Calculated properties

Within r²SCAN, Mn2BiSb in P-6m2, hexagonal is found to have a largest atomic moment of 4.02 μB, a magnetisation of 0.98 T, a size of the spin polarisation at Fermi level of 9 % and a lead of parallel spins over the best other order of 94 meV per magnetic atom.
Within r2SCAN+U+rVV10, FeSnSe2O6 in P1, triclinic is found to have a largest atomic moment of 3.79 μB, a magnetisation of 0.00 T and a lead of parallel spins over the best other order of -14 meV per magnetic atom.
MgWMo2Se6 in P1, triclinic was studied in r2SCAN+rVV10, where its largest atomic moment equals 0.80 μB, its magnetisation equals 0.00 T and its lead of parallel spins over the best other order equals -30 meV per magnetic atom.
Within r2SCAN+U, BaMo2TcO9 in P-3m1, trigonal is found to have a largest atomic moment of 0.93 μB, a magnetisation of 0.00 T, a size of the spin polarisation at Fermi level of 0.00 % and a lead of parallel spins over the best other order of -101 meV per magnetic atom.
FeMoF6 in P2/c, monoclinic was studied in HSE06, where its largest atomic moment equals 4.10 μB, its magnetisation equals 0.15 T and its lead of parallel spins over the best other order equals -76 meV per magnetic atom.
Within r²SCAN, TiFeGe in P-62m is found to have a largest atomic moment of 2.29 μB, a magnetisation of 0.00 T, a size of the spin polarisation at Fermi level of 0.00 % and a lead of parallel spins over the best other order of -92 meV per magnetic atom.
Within r2SCAN+U, double perovskite NiMnSc2O6 is found to have a largest atomic moment of 2.65 μB, a magnetisation of 0.59 T and a lead of parallel spins over the best other order of 1 meV per magnetic atom.
NiRuCl6 in R-3, rhombohedral was studied in r2SCAN+U+rVV10 (remark: the magnetic order is undecided), where its largest atomic moment equals 1.64 μB and its magnetisation equals 0.00 T.
Mn5GaN2 in Cmcm was studied in r²SCAN, where its largest atomic moment equals 3.24 μB, its magnetisation equals 0.80 T, its size of the spin polarisation at Fermi level equals 8 % and its lead of parallel spins over the best other order equals -117 meV per magnetic atom.
Within r2SCAN+U, Cu2SiO4 in R-3, rhombohedral is found to have a largest atomic moment of 0.73 μB, a magnetisation of 0.00 T and a lead of parallel spins over the best other order of -2 meV per magnetic atom.
Measurements on YNiO3 (P21/c) find an ordered moment of 0.7 μB (monoclinic perovskite, for Ni, Ni4+ site of charge-disproportionated structure). Within r2SCANh, monoclinic yttrium nickelate is found to have a largest atomic moment of 1.54 μB, a magnetisation of 0.22 T and a lead of parallel spins over the best other order of 8 meV per magnetic atom.
Within r²SCAN, BaCr2SnS5 in P21/c is found to have a largest atomic moment of 2.78 μB, a magnetisation of 0.00 T and a lead of parallel spins over the best other order of -2 meV per magnetic atom.